[r²SCAN] amorphous oxide of In and Zn in the atomic ratio 1:5, O atom (bonded to 1 In and 3 Zn at 1.97 to 2.17 Å), defect-free, melt-quenched sample 1 (remark: such values missed their lab check; a learned potential made the glass): ¹⁷O quadrupole coupling C_Q (eQV_zz/h) = -1.76 MHz, quadrupolar asymmetry parameter η_Q = 0.70
[r2SCAN + harmonic transition-state theory] regular O atom near the a-SiO2/a-InGaZnO4 interface, 3.3 Å into the amorphous InGaZnO4 from interface 1, total charge +1, reaction: O-H → H on another O, sought towards the channel's middle (remark: one path at one site in one model; only H's modes are counted; no tunnelling; not checked against measurements): ratio of forward rate constants for H and D, k_f(H)/k_f(D), at 125 °C = 3.9, ratio of forward rate constants for H and D, k_f(H)/k_f(D), at 400 °C = 2.4
[optB88-vdW//r2SCAN+rVV10] amorphous SiO2 with 4.1 OH per nm², reaction [C2H2N3]* + MoO2Cl2 → Cl* + [C2H2N3]MoO2Cl at a full inhibitor layer of 1,2,4-triazole (bound by triazole + OH* → C2H2N3* + H2O; 3.4 per nm²), less one molecule per cell,, 1.45 nm² cell (remark: not checked against measurements; one patch of a glass that a learned potential made; the slab has a lower form): transition-state energy relative to the separated reactants = -0.11 eV, activation barrier from the adsorbed state = 0.98 eV, reaction energy including product desorption, relative to the separated reactants = 0.53 eV
[PBE0-D3(BJ)] gas-phase reaction WF6 → WF5 + F: molar enthalpy of reaction at 298 K = 481.4 kJ mol⁻¹, ΔS at 298 K and 1 bar = 179 J/(mol K)
[HSE06] LaIr2As2 (P4/nmm, no. 129), relaxed using the r2SCAN functional: average Fermi velocity = 6.08 ×10⁵ m/s
[PBEsol on r2SCAN geometries] tin interstitial in amorphous Ru50Ta50, relaxed from the largest voids, site-averaged (remark: the same calculation in r2SCAN missed its lab check; a learned potential made the glass; other atoms move most in some hops; some hops end in hardly any well; single hops understate the barrier to diffusion): minimum migration energy for one hop = 1.68 eV
[r2SCAN+rVV10] a free-standing (001) film of 6 cation layers cut from β (C2/m) Ga2O3, indexed on a 12.2 × 3.0 × 5.8 Å cell, 2×1 cell, with 1 × (O replaced by 2 F) on each face per 37 Å² cell (remark: not checked against measurements): surface stress along the 6.08 Å cell edge (tensile positive) = 3.27 N/m, in-plane surface stress normal to the 6.08 Å lattice vector (positive = tensile) = -0.24 N/m, magnitude of the surface stress f_xy (x along the 6.08 Å cell edge) = 0.11 N/m
[HSE06] chlorine incorporated in place of oxygen in the amorphous InGaZnO4 network, O site originally coordinated by Ga (1.83 Å) and two Zn (1.93 and 1.96 Å) (remark: a learned potential made the glass; not checked against measurements; one site in one model; includes a lasting rearrangement of the glass): (+/-) thermodynamic transition level below the conduction band edge = -1.12 eV
[RPBE//rev-vdW-DF2] the reaction CH2NC* → CH2* + CN* on Mo(110): barrier height from the adsorbed reactant to the transition state = 0.63 eV
[rev-vdW-DF2] AlH(CH3)2F + IrF5 → Ir(CH3)F5 + AlH(CH3)F reaction with all species adsorbed on Al/Ir-terminated IrAl(110) (remark: this method missed its lab check; a bond is so stretched that an adsorbate may be little more than its pieces; the barrier may be far too high, as the path may not begin at the reactant's lowest pose; only an estimate, as no saddle converged): reaction barrier referenced to the separately adsorbed reactants = 1.99 eV
[PBEsol] titanium disilicide (Fddd, no. 70), C54 structure, axes b < a < c, in biaxial tension in (001), equal strains in the plane, free along its normal: true stress averaged over the two in-plane directions at ε_biax = 0.8% = 2.75 GPa, true stress averaged over the two in-plane directions at ε_biax = 2% = 6.41 GPa, true stress averaged over the two in-plane directions at ε_biax = 4% = 11.3 GPa, true stress averaged over the two in-plane directions at ε_biax = 6% = 15.0 GPa, true stress averaged over the two in-plane directions at ε_biax = 8% = 17.6 GPa, true stress averaged over the two in-plane directions at ε_biax = 10% = 19.6 GPa
[ωB97X-D3(BJ)] gas-phase reaction MoCl5 + cyclo[OSiH2OSiH2] → Mo(OSiH2OSiH2Cl)Cl4, second reactant: a molecular model of a siloxane ring of two Si; surface modeled: silica: ΔS‡(298 K, 1 bar) relative to separated reactants on the doublet surface = -177.1 J/(mol K), ZPVE term in the enthalpy barrier for the doublet channel with respect to infinitely separated reactants = 3.5 kJ mol⁻¹